{"formula": "tetragonal thallium gallium telluride", "sg": "I4/mcm, No. 140", "xc": "RPBE", "formation energy [eV per atom]": -0.4}
{"formula": "C15 ScAl2", "expt.": "formation enthalpy = -141.6 kJ/mol (reaction calorimetry)", "xc": "PBE0", "formation energy [eV per atom]": -0.5}
{"formula": "rock-salt thorium mononitride", "sg": "Fm-3m, No. 225", "expt.": "formation enthalpy = -391.2 kJ/mol, or -2.027 eV/atom (298 K)", "xc": "BLYP", "formation energy [eV per atom]": -1.5}
{"formula": "zircon lutetium orthovanadate", "xc": "r²SCAN+D4", "formation energy [eV per atom]": -3.3}